[DFT-r2SCAN] RbCl (space group Fm-3m), cell parameters taken from KCl: bulk modulus K = 34 GPa [expt.: unstrained RbCl (Fm-3m): bulk modulus 16 GPa (polycrystal, 298 K)]
[DFT-r2SCAN] Al3PdNi4 (space group P4/mmm): calculated energy band gap = 0.00 eV
[DFT-r2SCAN] Pt (space group R-3m), biaxially strained by +2% in the (0001) plane, cell otherwise fixed: avg. NN distance r_NN = 2.803 Å, shortest Pt–X distance (X in the first shell) = 2.803 Å, distance from platinum to the furthest atom in its first coordination sphere = 2.873 Å
[r²SCAN+rVV10] Pb3ZrTiRuO9 (space group Amm2), +2.4% biaxial strain in the (100) plane: average DOS within approximately ±0.4 eV of the Fermi level = 0.124 states/eV per atom, DOS spin polarization near E_F = -88.51 %, maximum local spin moment = 1.217 μB, strain energy E_s = 10.88 meV atom⁻¹, average in-plane stress (σ_xx + σ_yy)/2 (tensile > 0) = 5.108 GPa